DFT results

tetragonal Sc₃Rh₂Al(101) in P4/mmm, No. 123, 12.3 Å slab; SG4 (remark: doubtful); density of electronic states g(E) within roughly 0.2 eV on either side of the Fermi level: 0.655 states/eV per atom
tetragonal In₄Ga₃Sb₇ in I4̄m2, No. 119; HSE; computed maximum gap around the Fermi energy: 0.338 eV; computed HOMO-LUMO energy gap ΔE_HL: 0.338 eV